Computed values

Within HSE06, S substituting for O (next to 4 Ba and 2 Sr) in Ba3SrO4 (Cmmm) (12.5% S) is found to have a calculated largest energy gap near the Fermi level of 3.422 eV and a calculated HOMO-LUMO energy gap ΔEHL of 3.422 eV. Within HSE06, P substituting for Se (next to 1 Mg and 3 Zn) in Mg2Zn2Se3Te (Cm) (1 in 12) is found to have a calculated largest energy gap near the Fermi level of 2.341 eV and a calculated HOMO-LUMO energy gap ΔEHL of 0.000 eV. As measured, undoped TiS2 (1T, P-3m1) has a band gap of 0.17 eV. Within HSE06, a neutral sulfur monovacancy (V_S) (site 2 of 2) in TiS₂ (No. 87) (36 atoms per supercell) (remark: doubtful: the moment doesn't fit the electron count, so bands are partly filled on this k-mesh) is found to have a calculated largest energy gap near the Fermi level of 0.497 eV, a calculated HOMO-LUMO energy gap ΔEHL of 0.000 eV, a total spin moment ms of the cell of 1 Bohr magnetons and a highest spin magnetic moment among all atomic sites of 0.515 Bohr magnetons. Oxygen-site sulfur (S_O) (site 4 of 4) in Ba₂ZnSi₂O₇ (No. 15) (1/14 substitution) was studied in r2SCAN-L, where its calculated largest energy gap near the Fermi level equals 3.930 eV and its calculated HOMO-LUMO energy gap ΔEHL equals 3.930 eV. Within HSE06, InGaAl2P4 (Pmm2) is found to have a calculated largest energy gap near the Fermi level of 2.215 eV and a calculated HOMO-LUMO energy gap ΔEHL of 2.215 eV. Within LDA, Na2NiSnO4 (P2/m) is found to have a calculated largest energy gap near the Fermi level of 0.721 eV and a calculated HOMO-LUMO energy gap ΔEHL of 0.721 eV. Vanadium-site germanium (Ge_V) (5-fold site) in LiV₃O₈ (No. 11) (1/12 substitution) was studied in r²SCAN, where its calculated largest energy gap near the Fermi level equals 0.966 eV and its calculated HOMO-LUMO energy gap ΔEHL equals 0.966 eV. Within HSE06, aluminum-site zinc (Zn_Al) (site 2 of 4) in InGa₃Al₄P₈ (No. 160) (1/12 substitution) is found to have a calculated largest energy gap near the Fermi level of 1.903 eV and a calculated HOMO-LUMO energy gap ΔEHL of 0.000 eV. As measured, undoped BeO (P63mc) has a band gap of 10.5 eV (300 K, average over anisotropy). P substituting for O in wurtzite BeO (P63mc) (2.78% P) was studied in PBEsol, where its calculated largest energy gap near the Fermi level equals 4.325 eV and its calculated HOMO-LUMO energy gap ΔEHL equals 0.000 eV. In the lab, undoped Sc2Se3 (Fddd) shows a band gap of 2.13 eV. Within HLE17, As substituting for Se (6-fold site) in Sc2Se3 (R-3m) (1 in 21) is found to have a calculated largest energy gap near the Fermi level of 1.346 eV and a calculated HOMO-LUMO energy gap ΔEHL of 0.000 eV. Within DD-RSH-CAM, nitrogen-site chlorine (Cl_N) (site 3 of 3) in Y₂C₃N₆ (No. 12) (with 2.78% chlorine) is found to have a calculated largest energy gap near the Fermi level of 4.516 eV and a calculated HOMO-LUMO energy gap ΔEHL of 4.516 eV. Within HSE06, a neutral zinc monovacancy (V_Zn) (site 1 of 5) in MgZn₅S₃Te₃ (No. 156) (36 atoms per supercell) (remark: doubtful) is found to have a calculated largest energy gap near the Fermi level of 0.991 eV and a total spin moment ms of the cell of 0.000 Bohr magnetons.